Computed values

| compound | system | method | remark | result |
|---|---|---|---|---|
| H interstitial in amorphous In-Si-Zn-O (In:Si:Zn = 3:1:2) | number of atoms: 145, sample index: 2, Fermi level: CBM, reference: ½H<sub>2</sub> | HSE06 (relaxed in HSE06) | a learned potential made the glass; not checked against measurements; includes a lasting rearrangement of the glass | energy of formation at the most favourable site as a hydroxyl group with two neighbouring trapped electrons (charge -1) 0.04 eV |
| low-density a-InGaZnO<sub>4</sub> (4.75 g/cm³) with interstitial H | number of atoms: 168, sample index: 3, Fermi level: CBM, reference: ½H<sub>2</sub> | HSE06 | a learned potential made the glass; not checked against measurements | energy of formation at the most favourable site as a hydroxyl group with two neighbouring trapped electrons (charge -1) -0.27 eV |
| H interstitial in amorphous Sn-Zn-O (Sn:Zn = 1:2) | number of atoms: 154, sample index: 5, Fermi level: CBM, reference: ½H<sub>2</sub> | HSE06 | a learned potential made the glass; not checked against measurements | ΔE<sub>f</sub> of the most stable configuration among the sites, q = +1 -1.04 eV; ΔE<sub>f</sub>(q = -1) at the lowest-energy site, with q = -1 limited to the hydride 0.46 eV |